Computed values

SCAN+rVV10 gives TiZrHf2S4Se4 (P1) (remark: doubtful: the cell and its end members may not have kept one structure) an energy of mixing from HfZrS2Se2 and HfTiS2Se2 in the Cm structure of 5.207 meV/atom.